* CaAu₂AgZn₂ (space group P-3m1), (0001) biaxial strain, ε = -2%: DFT-r2SCAN (remark: without LO-TO splitting) top zone-centre optical mode 197 cm⁻¹